First-principles data

| Crystal | Space group | Method | Calculated bandgap energy E$_{g}$ at 300 K [eV] |
|---|---|---|---|
| KTlBr2 | P4/mmm | HSE06's gap, shifted by Allen-Heine-Cardona theory (PBEsol) and a learned potential's expansion (of a structure that only it relaxed) | 2.96 |
| sodium telluride | Fm$\bar{3}$m, cubic | HSE06's gap, shifted by Allen-Heine-Cardona theory (PBEsol) and a learned potential's expansion (of a structure that only it relaxed) | 2.55 |